Simulation summary

We ran r²SCAN+rVV10 on non-crystalline tin aluminum indium oxide (Sn0.49Al0.4In0.11O1.745) (remark: a learned potential made the glass) and found that its harmonic specific heat at 100 K is 0.164 J g⁻¹ K⁻¹, its harmonic specific heat at 150 K is 0.260 J g⁻¹ K⁻¹, its harmonic specific heat at 200 K is 0.339 J g⁻¹ K⁻¹, its harmonic specific heat at 250 K is 0.400 J g⁻¹ K⁻¹, its harmonic specific heat at 300 K is 0.447 J g⁻¹ K⁻¹ and its harmonic specific heat at 400 K is 0.509 J g⁻¹ K⁻¹.